DFT results

According to DFT (r2SCAN), tetragonal Sc-Ru-Zn compound Sc₄RuZn₃ (space group No. 123) has a real part of the dielectric function at 633 nm of 0.96 and an absorptive part ε2 of the complex permittivity for 633 nm light of 16.
At the hybrid DFT (HSE06) level, CsCdNpSe3 (space group Cmcm) shows a computed direct band gap of 1.98 eV.
According to DFT (r2SCAN), Au7Zn (space group Fm-3m) has a modulus of elasticity in shear of 15.5 GPa, a Young's modulus of elasticity of 45.1 GPa, a Poisson's ratio (μ) of 0.45, a crystal density of 17.5 g cm⁻³, a modulus of hydrostatic compression of 149 GPa and an A^U of 0.76.
According to r²SCAN+rVV10, C12H8FN2O2V (space group P-1) has a formation enthalpy of -0.4 eV atom⁻¹.
According to DFT (r2SCAN), monoclinic BaAgSbSe₃ (space group No. 11) has a r²SCAN bandgap excluding SOC of 0.90 eV.
At the r²SCAN shifted to the HSE06 gap level, trigonal Ba₆Y₂PtRu₃O₁₈ (space group No. 156) shows a computed absorption edge offset above Eg of 0.25 eV, a direct absorption edge (α = 10 μm⁻¹) of 2.40 eV, an α_direct at λ = 589 nm of 3.8 per μm and a theoretical maximum power conversion efficiency of a 0.5 μm thick solar cell from direct absorption of 24.9 %.
According to DFT (r2SCAN), tetragonal La-Ni-Pd-Al compound La₂NiPd₃Al₄ (space group No. 115) has a 450 nm reflectance of 51 %, a 550 nm reflectance of 55 %, a 633 nm reflectance of 63 % and a 650 nm reflectance of 64 %.
At the DFT (r2SCAN) level, rhombohedral Sr-In-Al compound Sr₅InAl₈ (space group No. 166) shows a formation enthalpy of -0.3 eV atom⁻¹.
At the r²SCAN+U+rVV10 level, monoclinic rubidium thallium nickel bromide RbTlNiBr₄ (space group No. 11) shows a V/N of 32 Å^3/atom.
According to DFT (r2SCAN), monoclinic barium palladium platinum antimonide Ba₂Pd₆PtSb (space group No. 12) has a number of electrons in occupied 5s states per Sb atom of 1.6, a Sb 5s-band center vs. EF (occupied states) of -10.11 eV, a number of electrons in occupied 5p states per Sb atom of 3.4 and a Sb 5p-band center vs. EF (occupied states) of -3.64 eV.
At the DFT (r2SCAN) level, tetragonal Ti-Nb-Cu-Sn compound TiNbCu₂Sn₄ (space group No. 99) shows an abs. cross section per particle volume (small sphere in water, 400–700 nm) of 10 μm²/μm³ and an abs. cross section per particle volume (small sphere in water, 700–1350 nm) of 3.1 μm²/μm³.
At the DFT (r2SCAN) level, orthorhombic Y-Pt-Sn compound YPtSn₄ (space group No. 63) shows a V/N of 25 Å^3/atom.